Co3Ni12Ir (P4/mmm)
functional: HSE06
calculated band gap E$_{g}$: 0.00 eV